Simulation summary

Task: estimate the DD-PBE0 on HSE06 geometries result for N substituting for O in monoclinic Ga<sub>2</sub>O<sub>3</sub> (charge +2, spin 1/2, on the O site with 3 Ga at a mean 1.91 Å, about C1 symmetry, nucleus: Ga with 5 O at 1.90 to 2.00 Å, 2.98 Å from the atom with the most spin) (remark: the isotropic part lacks core polarization).
Answer: isotropic hf interaction constant a of ⁶⁹Ga -11.6 MHz and b(⁶⁹Ga) (axial hf term, A∥ = a + 2b) 1.41 MHz

Q: What does r2SCAN on HSE06 geometries give for a missing Ga atom complexed with As substituting for N in alpha-GaN (charge -2, spin 1/2, about Cs symmetry, nucleus: Ga with 4 N at 1.87 to 2.00 Å, 3.93 Å from the atom with the most spin, mean of 2 alike) (remark: the isotropic part lacks core polarization; in a test radical the isotropic part was over 25% off the all-electron value)?
A: The isotropic hf interaction constant a of ⁶⁹Ga is -19.6 MHz and the b(⁶⁹Ga) (axial hf term, A∥ = a + 2b) is 1.27 MHz.

Q: What does HSE give for Zn on the Ga site complexed with Zn on the Ga site in InGaZnO<sub>4</sub> [P2/m] (Ga and Zn ordered in rows, charge +1, spin 3/2, about Cs symmetry, nucleus: Ga with 5 O at 1.84 to 2.15 Å, 3.97 Å from the atom with the most spin, mean of 2 alike) (remark: the isotropic part lacks core polarization)?
A: The isotropic hf interaction constant a of ⁶⁹Ga is -22.8 MHz and the b(⁶⁹Ga) (axial hf term, A∥ = a + 2b) is 0.39 MHz.